HISS gives Ta₃Pd₂ (I4/mmm, tetragonal) a density of states within about 0.4 eV of the Fermi level of 0.525 states/eV per atom. r2SCAN+rVV10 gives InSiTe₃ (P3̄1m, trigonal) a shear modulus (Hill average) of 15.82 GPa, a Young's modulus (Hill average) of 39.70 GPa, an elastic constant C11 of 81.64 GPa, an elastic constant C12 of 26.23 GPa, an elastic constant C13 of 9.42 GPa and an elastic constant C33 of 28.29 GPa. DFT (PBEsol) gives the (001) surface of Fe2Co3Ni4 (C2/m) (10.5 Å film) a work function of 4.9 eV. PET-OMat-S (machine-learned potential) predicts that CdHg5S2Se2Te2 (C2) has a transverse speed of sound in a polycrystal of 1.409 km/s and an elastic Debye temperature of 149.6 K. DFT (PBEsol) predicts that the Ir₅Rh₄ (001) surface (Immm, orthorhombic) (22.8 Å thick) has a work function of 5.5 eV. HISS predicts that the V(Ca)× defect (site 2 of 2) in SrCa₂YPt (P4/mmm, tetragonal) (supercell of 30 atoms) has a density of states within about 0.4 eV of the Fermi level of 0.691 states/eV per atom. hybrid DFT (HSE06) gives a neutral Pd vacancy in BaPd4BiP2 (P4/mmm) (32-atom cell, from the pure elements) (remark: doubtful: it includes the strain energy of another functional's geometry) a formation energy of 1.2 eV. DFT (PBEsol) gives the Nb₂Te₃ (010) surface (P2₁/m, monoclinic) (7.2 Å thick) a work function of 4.8 eV. TM predicts that the (0001) surface of Ta5Mo2 (R-3m) (13.0 Å film) has a work function of 3.7 eV. hybrid DFT (HSE06) predicts that Ru2Rh2NiAl5 (P4mm) has a density of states within about 0.2 eV of the Fermi level of 0.230 states/eV per atom. PBEsol+DMFT gives Co₃GaGe₂ (P6/mmm, hexagonal) a largest lasting moment of a d shell in the paramagnet of 0.284 μB and a largest instantaneous moment of a d shell of 1.392 μB. DFT (r2SCAN) gives the N(C) defect in trigonal Ti₂C (R3̄m, rhombohedral) (1 in every 12 substituted) a substitution energy of -1.9 eV. MACE-MPA-0 (machine-learned potential) predicts that Y2HfRh2 (P4/mbm) has a lowest optical phonon at the zone centre (negative if imaginary) of 44.69 cm⁻¹. PET-OMAD-S (machine-learned potential) gives In5AlAsP5 (R3) an elastic constant C44 of 25.95 GPa, a highest zone-centre vibration of the computed cell of 391.2 cm⁻¹, an energy of mixing from In5AlAs6 and In5AlP6 in the R3 structure of 2.478 meV/atom, a Poisson's ratio (Hill average) of 0.300, a Vickers hardness (empirical estimate) of 4.532 GPa and a longitudinal speed of sound in a polycrystal of 4.776 km/s. r2SCAN+SOC predicts that the Ti₄C₂AsP (112̄0) surface (P6̄m2, hexagonal) (4.7 Å thick) has a theoretical band gap of 0.0 eV. DFT (r2SCAN) predicts that La₂FeCoCGe₂ (Cm, monoclinic) has a density of states within about 0.2 eV of the Fermi level of 0.563 states/eV per atom.